Calculated properties

r²SCAN+rVV10 gives a LiBr(110) (Fm-3m)/Nb2O5(100) (C2/c) stack an interface separation energy of 0.51 J/m^2, a closest atomic contact across the interface of 1.91 Å and an interface dipole potential of 0.59 eV.
r²SCAN+rVV10 with HSE06 band edges gives a Mg3Sb2(0001) (P-3m1)/K2Te(111) (Fm-3m) stack a valence-band edge of Mg3Sb2 above that of K2Te of 2.44 eV and a conduction-band edge of Mg3Sb2 above that of K2Te of 0.18 eV.